Compound & Space group & System & Functional & Remark & Result \\
\hline
N_O + H near the interface of amorphous SiO$_2$ on amorphous InGaZnO$_4$ & - & 3.0 Å into the amorphous InGaZnO4 from interface 1 & HISS & one site in one model; a metastable level in HSE06; the passivant doesn't stay bonded at the defect; includes a wider rearrangement of the stack; an unsure charge correction; its depth differs with its charge; the same calculation in HSE06 missed its lab check & E$_t$ − E$_v$ (+3/+2), a-InGaZnO$_4$ 1.70 eV \\
Si(100)-(2×1), with one Cl on each dimer atom & - & etch step (*Si)2(*SiCl)SiCl + Cl(g) → (*Si)(*SiCl)SiCl2 + *Si• (Cl• breaking the Si-Si back bond; biaxially strained by +2%), 1.23 nm² cell & HSE06-D3(BJ)//r2SCAN+rVV10 with a CCSD(T) cluster correction & not checked against measurements; without the halogen atom's spin-orbit coupling & adsorption energy E$_{ads}$ prior to reaction, with negative values for exothermic adsorption -0.05 eV; energy of reaction, separated reactants to product -1.31 eV \\
Ho-doped polar orthorhombic ZrO$_2$ (Pca2₁) with Ho on 12.5% of cation sites and charge-compensating vacancies on 3.12% of O sites & - & stress-free, one quasi-random Zr28Ho4O62 cell & r2SCAN+rVV10 & not checked against measurements; a more distorted form of the stress-free polar phase is lower & Hill average of the bulk modulus, K$_H$ 208 GPa; shear modulus (Voigt–Reuss–Hill average) 91 GPa \\
reaction Ir(EtCp)(cod)* → Ir(cyclo[C(CH2CH2)CHCHCHCH])(cod)* + H* on Ir(100) & - & cod: 1,5-cyclooctadiene & r2SCAN+rVV10//rev-vdW-DF2 & this method puts whole depositions too far uphill; an adsorbate's ring lies on the surface, and has nearly left its metal & reaction energy with each species adsorbed separately -3.81 eV \\
α-cristobalite SiO$_2$(101) with 4.9 Q3 silanols (single Si-OH) per nm² & - & reaction O-Co(iPr-amd)* + NH3 → O-Co(NH2)* + HiPr-amd (co-reactant's ligand exchange; following O-H* + Co(iPr-amd)2 → O-Co(iPr-amd)* + HiPr-amd; the grafted Co is bonded to one O and one OH of the surface; iPr-amd = N,N'-diisopropylacetamidinato), 1.63 nm² cell & transition-state theory on RPBE//r2SCAN+rVV10 & r2SCAN+rVV10 missed its lab check on barriers; a barrierless path may exist; the reference surface isn't in its lowest form; the reference surface relaxed to a lower form & log10[k(400 °C)/s⁻¹], starting from the adsorbed state 8.7 \\
(benzene)(1,3-cyclohexadiene)ruthenium adsorbed on bare monoclinic WO3(001) & - & coverage 0.92 per nm², intact & r2SCAN+rVV10 & not checked against measurements; the gap nearly closes, so it's sensitive to the cell and method & adsorption energy (negative if bound) -1.44 eV \\
rutile GeO$_2$ & P4$_2$/mnm & $\mathrm{Co_{Ge}}$ defect, charge -2, spin 3/2, about D2h symmetry, nucleus: O with 2 Ge at 1.81 Å and 1 Co at 2.01 Å, 2.01 Å from the atom with the most spin, mean of 2 alike & HSE06 & - & isotropic hyperfine interaction with the oxygen-17 nucleus -21.8 MHz; uniaxial hyperfine constant b of the oxygen-17 nucleus (A∥ = a + 2b) -1.94 MHz; ¹⁷O quadrupole coupling constant 6.79 MHz; asymmetry of the EFG tensor 0.73; Voronoi spin population of the atom 0.040 electrons; integrated s spin density inside the atomic PAW sphere 0.007 electrons \\
Si2CN4 & Aea2 & Mg on C's site & DD-RSH-CAM & the carriers may be the host's own; a charge may not be stable & (3+/4+) transition level above the valence band 1.21 eV; (3+/4+) transition level below the conduction band 6.25 eV \\
4H-SiC & P6$_3$mc & $\mathrm{O_{C}}$–$\mathrm{Sc_{Si}}$ pair, in its lowest form at each charge & r2SCAN & not checked against measurements & lowest principal value of the force dipole tensor at defect charge q = -1, Fermi level at the top of the valence band (positive when it dilates the crystal) 7.5 eV; intermediate principal value of the elastic dipole tensor (positive = expansive) for charge state -1, Fermi level at the VBM 9.4 eV; P$_{max}$(q = -1, E$_F$ = E$_{VBM}$), largest eigenvalue of the elastic dipole tensor (positive = expansion) 30.3 eV \\
TiSi$_2$ & Cmcm & $\mathrm{C_{i}}$–$\mathrm{V_{Si}}$ pair, vacancy on the 4c Si site whose nearest neighbor is Si at 2.51 Å, in a hole beside the vacant site & r2SCAN + defect scattering theory & not checked against measurements & direction-averaged residual resistivity per atomic percent in the dilute limit 62.9 μΩ cm per at.%; a-axis residual resistivity per atomic percent in the dilute limit 25.0 μΩ cm per at.%; Δρ$_0$,b/c in the dilute limit 120 μΩ cm per at.%; c-axis residual resistivity per atomic percent in the dilute limit 44.2 μΩ cm per at.% \\
O vacancy near the amorphous La$_2$O$_3$/amorphous SiO$_2$ interface & - & 4.6 Å into the amorphous SiO2 from interface 2, at a site bonded to 2 Si, Fermi level at the VBM of amorphous La2O3, against O2 molecules & HISS & one site in one model; includes a wider rearrangement of the stack; not converged with the cell's size; not checked against measurements & formation energy of the +1 charge state 4.89 eV \\
O vacancy near the nitrided SiO$_2$/4H-SiC interface (polar faces) & - & 5.6 Å into the amorphous SiO2 from interface 1, the Si face, (0001), of 4H-SiC against nitrided SiO2, total charge +1, reaction: Si-H-Si → Si-Si + H on a nearby anion & HSE06 + transition-state theory with a kT/h prefactor & one path at one site in one model; not checked against measurements & log10 of the ZPE-corrected forward rate constant in s⁻¹ at 125 °C -18.5; log10 of the ZPE-corrected forward rate constant in s⁻¹ at 400 °C -5.5; log10(k$_{rev}$/s⁻¹) with zero-point energy correction at 125 °C -11.9; log10(k$_{rev}$/s⁻¹) with zero-point energy correction at 400 °C -1.5 \\
hafnon (HfSiO$_4$) & - & $\mathrm{Y_{Hf}}$–$\mathrm{H_{i}}$ pair, charge +1, spin 1/2, about C1 symmetry, nucleus: Hf with 8 O at 2.05 to 2.30 Å, 2.18 Å from the atom with the most spin & HSE06 & the isotropic part lacks core polarization & ¹⁷⁷Hf principal hyperfine coupling constant (smallest in magnitude) -16.2 MHz; ¹⁷⁷Hf HFC principal value A$_{ii}$ (second largest in magnitude) -16.9 MHz; ¹⁷⁷Hf HFC principal value A$_{ii}$ (greatest in magnitude) -18.7 MHz \\
amorphous In-Zn-O with In:Zn = 2:1 & - & hydroxyl's O at interstitial H (charge -1; with two electrons trapped on metals) & HSE06 ΔSCF on r2SCAN geometries & a learned potential made the glass; without the cell's charged background, about 0.2 eV higher per unit of positive charge; most sites may ionize in a larger cell; some sites aren't minima in HSE06; most sites include a lasting rearrangement of the glass; most sites are probably less stable than at charge +1 & ΔE$_B$(O 1s) relative to the O average in the defect-free film (mean of 33 sites) 1.10 eV; lowest of 33 site-resolved oxygen 1s binding-energy shifts, with the oxygen mean in the defect-free film taken as zero 0.42 eV; O 1s core-level binding energy shift relative to the O average in the defect-free film (maximum over 33 sites) 1.83 eV; O 1s BE shift vs. the defect-free film's O mean (average of the 6 sites with 2 In as bonded neighbors) 0.98 eV; O 1s core-level binding energy shift relative to the O average in the defect-free film, averaged over the 7 sites bonded to 2 In and 1 Zn 1.32 eV; O 1s BE shift vs. the defect-free film's O mean (average of the 6 sites with 3 In as bonded neighbors) 1.04 eV \\
cubic Y2O3 & Ia-3 & interstitial Ni & r2SCAN & - & distance between Ni and its nearest neighbor O in the +4 charge state 1.95 Å; distance between Ni and its nearest neighbor O in the +3 charge state 1.95 Å; distance between Ni and its nearest neighbor O in the +2 charge state 2.14 Å; distance between Ni and its nearest neighbor O in the 0 charge state 1.81 Å; distance between Ni and its nearest neighbor O in the -1 charge state 1.81 Å; distance between Ni and its nearest neighbor O in the -2 charge state 1.82 Å \\
hydroxylated α-Al2O3(0001), with 15.3 bridging OH per nm² & - & band of the symmetric Si-C stretch of CH3 bonded to Si (one mode per cell) at the reacting site before the step O-H* + O-SiMe2(NMe2)* → (O)2SiMe2* + HNMe2 (earlier: SiMe2(NMe2)2 binds at O-H and loses NMe2 as HNMe2), 1.4 nm² cell & r2SCAN+rVV10 & such values missed their lab check in r2SCAN+rVV10 & harmonic normal-mode frequency 682 cm⁻¹ \\
splitting of chemisorbed SiCl$_2$I$_2$ into adsorbed SiClI$_2$ and a chlorine adatom on Si-terminated Mo$_5$Si$_3$(110) & - & - & harmonic transition-state theory on RPBE//rev-vdW-DF2 & DFT didn't follow the whole path & log10 k$_b$ (s⁻¹ per site, unit coverages) at 300 °C 3.8; log10 of the reactive sticking coefficient at 300 °C -8.9 \\
amorphous In-Ga-O with In:Ga = 1:2 & - & O atom (bonded to 1 In and 2 Ga; 3.10 Å from the defect) at interstitial H (charge +1; as a hydroxyl; nearest metals Ga at 2.4 Å, Ga at 2.5 Å, In at 2.5 Å, Ga at 2.6 Å and In at 2.8 Å) & r2SCAN & such values missed their lab check; a learned potential made the glass; the sign means little, as η is near 1 & ¹⁷O NMR quadrupolar coupling parameter C_Q -4.82 MHz; asymmetry η$_Q$ of the quadrupole coupling tensor 0.94 \\
gaseous ScEt3 & - & name: triethylscandium & ωB97M-V//ωB97X-D3(BJ) & - & C 2p character of the orbital vacated on vertical ionization 69 %; Sc 3d character of the orbital vacated on vertical ionization 14 %; H 1s character of the orbital vacated on vertical ionization 8 %; C 2s character of the orbital vacated on vertical ionization 4 %; RMS radius of the orbital vacated by vertical ionization 2.1 Å \\
reaction Al(CH3CH(CH2)CH3)3* → Al(CH3CH(CH2)CH3)2* + CH3CH(CH2)CH3* on Al-terminated RuAl(100) precovered with 1.9 acac per nm² & - & 1.61 nm² cell, acac: acetylacetonate & rev-vdW-DF2 & this method missed its lab check on clean surfaces' barriers; the barrier may be too high, as the path starts above the reactants' lowest state; the clean surface was searched harder than the layer; only an estimate, as no saddle converged; it binds differently on the clean surface & difference in gas-referenced transition-state energy between the covered and clean surfaces (covered − clean) 0.13 eV \\
the gas-phase protolysis In(CH3)3 + H2O2 → In(CH3)2(OOH) + CH4 & - & - & PBE0-D3(BJ)//ωB97X-D3(BJ) & - & ΔH of reaction at 298 K -77.6 kJ/mol \\
T-phase (P4mm) PbTiO$_3$ (001) layer between two grounded Au (001) contacts & - & 16 cation planes thick, ending in TiO2 below and PbO above, fcc Au strained to fit the film, abrupt single-domain model, polarized toward the top interface, reached by spontaneous reversal from the opposite polarity & LDA on r2SCAN+rVV10 geometries & not checked against measurements; the electrode is strained by up to 5.7%; a band edge may be pinned at the Fermi level & out-of-plane electric field in the film (negative when opposite to the polarization) -2.1 MV/cm \\
perovskite-type SrTiO$_3$ in which barium replaces 4 of the strontium atoms in 8 formula units & - & one quasi-random cell, (110) film at -2% biaxial strain, space group Ama2 & r2SCAN+rVV10 & not checked against measurements; for one orientation of the dopants & maximum O displacement from the ideal position 0.05 Å \\
amorphous In-Ga-Zn oxide (In:Ga:Zn = 1:4:1) & - & Ga atom (bonded to 5 O at 1.87 to 2.03 Å), defect-free, quenched sample 8 & LAK on r2SCAN geometries & such values missed their lab check; a learned potential made the glass & gallium-71 quadrupolar coupling C_Q -13.4 MHz \\